DFT results

monoclinic HfO2 in P21/c, monoclinic, Y-vacancy pair (Y_Hf–V_O), charge 0, spin 1/2, on the O site with 3 Hf at a mean 2.08 Å, about C1 symmetry, nucleus: Hf with 7 O at 2.04 to 2.25 Å, 3.38 Å from the atom with the most spin / DD-PBE0 on HSE06 geometries (remark: hardly checked against measurements for such a metal; the orbital term is left out, and may be large; the isotropic part lacks core polarization) / ¹⁷⁷Hf Fermi contact hyperfine interaction: 16.3 MHz / ¹⁷⁷Hf anisotropic hyperfine parameter b (A∥ = a + 2b): 0.45 MHz